First-principles data

Calculations on Y$_{2}$OS$_{2}$(001) surface [#14] (6.7 Å slab) with HSE06 yield a calculated energy band gap of 3.49 eV. Calculations on TiVO$_{4}$(100) surface [#109] (9.7 Å slab) with HISS (remark: doubtful) yield a calculated energy band gap of 1.24 eV. Calculations on Mo$_{2}$CSi(11$\bar{2}$0) surface [#187] (5.9 Å slab) with r²SCAN+SOC yield a calculated energy band gap of 0.00 eV. Calculations on Fe$_{4}$ZnGa(100) surface [#12] (10.5 Å slab) with HSE06 yield a calculated energy band gap of 0.00 eV.